Crystal  Space group  Theory  Average distance from S to its 5 nearest neighbors [angstrom]
BaAgBiS3  P21/m  hybrid DFT (HSE06)  2.923